First-principles data

At the r²SCAN level, Mg5ZnO6 in P-4m2 shows an isotropic average of the lattice thermal conductivity tensor at 300 K of 27.48 W/m·K, a lattice contribution to the thermal conductivity normal to the c axis at 300 K of 26.32 W/m·K, a lattice thermal conductivity parallel to c (300 K) of 29.80 W/m·K and a directionally averaged lattice thermal conductivity at 300 K without isotope scattering of 28.92 W/m·K.
At the GGA-PBEsol level, ordered Ba0.5Sr0.25Ca0.25 in P4mm (remark: doubtful) shows a Drude plasma energy ħω_p along the c axis of 1.875 eV.
At the LDA level, GeSbTe3 in P21/m (remark: without LO-TO splitting) shows a highest-frequency Γ mode without LO–TO splitting of 184 cm^-1.
According to GGA-PBEsol, ordered Ta0.5Nb0.5N in Cmc21 has a bulk modulus B0 of 351 GPa.
According to GGA-PBEsol, LiAg2Ga3O6 in C2/m has a crystal density of 6.279 g/cm³, a mean distance to the closest neighbouring atom of 1.985 angstrom, a unit-cell edge length a of 5.176 angstrom, a b lattice parameter of 8.970 angstrom, a c of 6.259 angstrom and an interaxial angle β in the conventional cell of 106.1 °.
At the GGA-PBEsol level, KAlSi in P63/mmc (remark: doubtful) shows a one-third of the trace of the high-frequency dielectric tensor of 14.45, an isotropic average of the lattice thermal conductivity tensor at 300 K of 6.820 W/m·K, a lattice contribution to the thermal conductivity normal to the c axis at 300 K of 9.134 W/m·K, a directionally averaged lattice thermal conductivity at 300 K without isotope scattering of 6.920 W/m·K and a n∞ (orientational average) of 3.801.
According to HSE, CdZn2S3 in I-4m2 (+3% (001) biaxial strain) has a calculated bandgap of 2.72 eV.
According to r2SCAN+rVV10+SOC, YLuZnIn in I4/mmm has an E_f of -0.50 eV atom⁻¹.
According to r²SCAN, B1 aluminum nitride (at 10 gigapascals) has a calculated bandgap of 5.90 eV. In the lab, AlN (adamantine, P63mc) at ambient pressure shows a band gap of 6.2 eV (300 K).
According to revTPSS, CsKTa2O6 in Fm-3m has an electron effective mass m* of 0.39 m₀.
According to HISS, TiSn3C4 in P3m1 has a calculated bandgap of 1.72 eV.
According to HISS, MnPdNi4 in F-43m has a total magnetic moment per atom of 1.22 Bohr magnetons per atom.